DFT results

Q: What does DFT-r2SCAN give for YMgZn3 (Cmcm)?
A: The Vzz(Y) is -3.68 ×10²¹ V/m², the yttrium electric field gradient (EFG) asymmetry parameter is 0.43, the Vzz(Mg) is -0.87 ×10²¹ V/m², the magnesium electric field gradient (EFG) asymmetry parameter is 0.08, the magnitude of e²qQ/h at the Mg site is 4.21 MHz and the highest ν_NQR(Mg) is 1.26 MHz.

Q: What does DFT-r2SCAN give for orthorhombic BaIn4Rh2Sr (#38)?
A: The volume is 25.1 Å^3/atom.

Task: estimate the r2SCAN+U+rVV10 result for triclinic Cl5FeTl (#2).
Answer: energy above hull (E_hull) 59 meV per atom, ρ_calc 3.53 g/cm^3 and formation enthalpy with spin-orbit coupling -0.944 eV per atom

Task: estimate the DFT-r2SCAN result for LaOSe (I4/mmm).
Answer: effective mass of electrons in the (001) plane 0.90 m0 and me*[001] 0.41 m0